Cs3TlCd2Ti2O8 (P-4, no. 81) by BEEF-vdW -> E_onset (α = 10 μm⁻¹) 3.599 eV, reflectance R at λ = 589 nm 12.65 %, RI at 589 nm 2.104, imaginary refractive index (589 nm) 0.000, RI at 193 nm 1.678, imaginary refractive index (193 nm) 1.173
RbCsAu4AsP (F222, no. 22) by r2SCAN+rVV10 -> E_onset (α = 10 μm⁻¹) 1.424 eV, reflectance R at λ = 589 nm 39.91 %, RI at 589 nm 3.044, RI at 193 nm 1.529, imaginary refractive index (193 nm) 1.063
BaSrLa2Cu2S6 (Amm2, no. 38) by GW (G0W0 from r2SCAN) -> E_onset (α = 10 μm⁻¹) 3.529 eV, reflectance R at λ = 589 nm 19.88 %, RI at 589 nm 2.609, imaginary refractive index (589 nm) 0.000, RI at 193 nm 2.597, imaginary refractive index (193 nm) 1.421
ZnSbI (P21/m) by r2SCAN+D3(BJ) -> E_onset (α = 10 μm⁻¹) 2.172 eV, reflectance R at λ = 589 nm 29.73 %, RI at 589 nm 3.347, imaginary refractive index (589 nm) 0.396, RI at 193 nm 1.230, imaginary refractive index (193 nm) 1.600
MoSiGe (P3_212, no. 153) by HSE06 -> E_onset (α = 10 μm⁻¹) 1.460 eV, reflectance R at λ = 589 nm 56.25 %, RI at 193 nm 2.909, imaginary refractive index (193 nm) 3.607
La2Bi2O4I3Br (I4mm) by evGW0@r2SCAN -> E_onset (α = 10 μm⁻¹) 4.585 eV, reflectance R at λ = 589 nm 15.64 %, RI at 589 nm 2.308, imaginary refractive index (589 nm) 0.000, RI at 193 nm 2.950, imaginary refractive index (193 nm) 1.494
Al2TaNbO8 (P2) by TASK -> E_onset (α = 10 μm⁻¹) 4.750 eV, reflectance R at λ = 589 nm 12.46 %, RI at 589 nm 2.091, imaginary refractive index (589 nm) 0.000, RI at 193 nm 2.305, imaginary refractive index (193 nm) 1.084
Lu4Sn3GeO14 (R-3m) by r2SCAN -> E_onset (α = 10 μm⁻¹) 5.206 eV, reflectance R at λ = 589 nm 11.70 %, RI at 589 nm 2.040, imaginary refractive index (589 nm) 0.000, RI at 193 nm 2.495, imaginary refractive index (193 nm) 0.344
Sr2GeAs2 (P21/c) by HSEsol -> E_onset (α = 10 μm⁻¹) 1.606 eV, reflectance R at λ = 589 nm 34.73 %, imaginary refractive index (589 nm) 1.072, RI at 193 nm 1.504, imaginary refractive index (193 nm) 2.047
CuAgZnZrSe4 (C2, no. 5) by MN15 -> E_onset (α = 10 μm⁻¹) 4.196 eV, reflectance R at λ = 589 nm 20.75 %, RI at 589 nm 2.674, imaginary refractive index (589 nm) 0.000, RI at 193 nm 2.246, imaginary refractive index (193 nm) 1.933
2H-SiC (P63mc), Sn substituting for Si, 1 in 24 by MGGAC -> E_onset (α = 10 μm⁻¹) 5.578 eV, reflectance R at λ = 589 nm 18.80 %, RI at 589 nm 2.531, imaginary refractive index (589 nm) 0.000, RI at 193 nm 3.873, imaginary refractive index (193 nm) 0.747
Cs3KTe2Cl8I4 (P-4m2, no. 115) by PBEsol -> E_onset (α = 10 μm⁻¹) 2.101 eV, reflectance R at λ = 589 nm 30.08 %, RI at 589 nm 3.353, imaginary refractive index (589 nm) 0.483, RI at 193 nm 2.221, imaginary refractive index (193 nm) 0.597
Mg2AgInS4 (Fmm2, no. 42) by HSE06 -> E_onset (α = 10 μm⁻¹) 4.107 eV, reflectance R at λ = 589 nm 14.29 %, RI at 589 nm 2.216, imaginary refractive index (589 nm) 0.000, RI at 193 nm 2.397, imaginary refractive index (193 nm) 0.954
LuNbO4 (I4_1/amd, no. 141) by DD-RSH-CAM -> E_onset (α = 10 μm⁻¹) 7.903 eV, reflectance R at λ = 589 nm 9.489 %, RI at 589 nm 1.890, imaginary refractive index (589 nm) 0.000, RI at 193 nm 2.193, imaginary refractive index (193 nm) 0.000
Cu2HgGeTeS3 (Cm, no. 8) by PBEsol -> E_onset (α = 10 μm⁻¹) 1.217 eV, reflectance R at λ = 589 nm 33.15 %, RI at 589 nm 3.199, imaginary refractive index (589 nm) 1.229, RI at 193 nm 1.913, imaginary refractive index (193 nm) 1.945
Co3RhAs4S4 (R3, no. 146) by r2SCAN -> E_onset (α = 10 μm⁻¹) 1.599 eV, reflectance R at λ = 589 nm 51.45 %, RI at 589 nm 5.183, imaginary refractive index (589 nm) 2.114, RI at 193 nm 1.336, imaginary refractive index (193 nm) 2.126
Th3As4 (I-43d, no. 220) by r2SCAN -> E_onset (α = 10 μm⁻¹) 1.165 eV, reflectance R at λ = 589 nm 42.69 %, RI at 193 nm 1.833, imaginary refractive index (193 nm) 2.661
MgSnP2O8 (C2/m, no. 12) by r2SCAN -> E_onset (α = 10 μm⁻¹) 5.540 eV, reflectance R at λ = 589 nm 6.851 %, RI at 589 nm 1.709, imaginary refractive index (589 nm) 0.000, RI at 193 nm 1.872, imaginary refractive index (193 nm) 0.220
Ba3PdO4 (I4/mmm, no. 139) by PBEsol -> E_onset (α = 10 μm⁻¹) 3.094 eV, reflectance R at λ = 589 nm 21.18 %, RI at 589 nm 2.705, imaginary refractive index (589 nm) 0.020, RI at 193 nm 1.894, imaginary refractive index (193 nm) 1.242
InAl3GaSb5 (Cm, no. 8) by r2SCAN -> E_onset (α = 10 μm⁻¹) 2.022 eV, reflectance R at λ = 589 nm 42.23 %, RI at 589 nm 4.603, RI at 193 nm 0.825, imaginary refractive index (193 nm) 2.270
Mg4ZnSSe4 (P1, no. 1) by PBEsol+D3(BJ) -> E_onset (α = 10 μm⁻¹) 3.697 eV, reflectance R at λ = 589 nm 18.94 %, RI at 589 nm 2.541, imaginary refractive index (589 nm) 0.000, RI at 193 nm 2.216, imaginary refractive index (193 nm) 1.511
Ca4H7F (P-43m, no. 215) by r2SCAN -> E_onset (α = 10 μm⁻¹) 4.267 eV, reflectance R at λ = 589 nm 10.15 %, RI at 589 nm 1.933, imaginary refractive index (589 nm) 0.064, RI at 193 nm 1.653, imaginary refractive index (193 nm) 0.679
wurtzite ZnO (P63mc), Ca substituting for Zn, 1 in 18 by PBEsol -> E_onset (α = 10 μm⁻¹) 2.377 eV, reflectance R at λ = 589 nm 14.44 %, RI at 589 nm 2.172, imaginary refractive index (589 nm) 0.305, RI at 193 nm 2.165, imaginary refractive index (193 nm) 0.633
LiCaSb (Pnma, no. 62) by PBEsol -> E_onset (α = 10 μm⁻¹) 1.831 eV, reflectance R at λ = 589 nm 43.22 %, RI at 589 nm 4.624, imaginary refractive index (589 nm) 0.970, RI at 193 nm 0.874, imaginary refractive index (193 nm) 1.931
MgHfTiO5 (Cmc2_1, no. 36) by TASK -> E_onset (α = 10 μm⁻¹) 4.636 eV, reflectance R at λ = 589 nm 10.69 %, RI at 589 nm 1.971, imaginary refractive index (589 nm) 0.000, RI at 193 nm 1.971, imaginary refractive index (193 nm) 0.466
Cu2GaAlS4 (Fmm2, no. 42) by PBEsol -> E_onset (α = 10 μm⁻¹) 2.486 eV, reflectance R at λ = 589 nm 26.89 %, RI at 589 nm 3.111, imaginary refractive index (589 nm) 0.348, RI at 193 nm 2.382, imaginary refractive index (193 nm) 1.948
Ge2Mg2S3Te (Cm, no. 8) by HSE06 -> E_onset (α = 10 μm⁻¹) 2.379 eV, reflectance R at λ = 589 nm 34.88 %, RI at 589 nm 3.882, imaginary refractive index (589 nm) 0.102, RI at 193 nm 1.852, imaginary refractive index (193 nm) 2.005
Ir2BiSbSe2 (P21) by rSCAN -> E_onset (α = 10 μm⁻¹) 1.678 eV, reflectance R at λ = 589 nm 51.91 %, RI at 589 nm 5.501, imaginary refractive index (589 nm) 1.867, RI at 193 nm 1.806, imaginary refractive index (193 nm) 2.449
Sr2Y2Cu2SeSTe4 (Amm2) by B3LYP -> E_onset (α = 10 μm⁻¹) 3.353 eV, reflectance R at λ = 589 nm 24.09 %, RI at 589 nm 2.928, imaginary refractive index (589 nm) 0.003, RI at 193 nm 2.312, imaginary refractive index (193 nm) 1.940
tetragonal YNbO4 (I4_1/a, no. 88) by HSE06 -> E_onset (α = 10 μm⁻¹) 5.841 eV, reflectance R at λ = 589 nm 12.71 %, RI at 589 nm 2.108, imaginary refractive index (589 nm) 0.000, RI at 193 nm 2.962, imaginary refractive index (193 nm) 0.822
Mg4SnS3Te2 (Cm, no. 8) by MN15-L -> E_onset (α = 10 μm⁻¹) 2.248 eV, reflectance R at λ = 589 nm 32.51 %, RI at 589 nm 3.651, imaginary refractive index (589 nm) 0.086, RI at 193 nm 2.156, imaginary refractive index (193 nm) 2.076
Ge4SeTe2S (Cm, no. 8) by B3PW91 (remark: doubtful) -> E_onset (α = 10 μm⁻¹) 1.525 eV, reflectance R at λ = 589 nm 64.05 %, RI at 589 nm 7.199, imaginary refractive index (589 nm) 3.587, RI at 193 nm 1.315, imaginary refractive index (193 nm) 2.298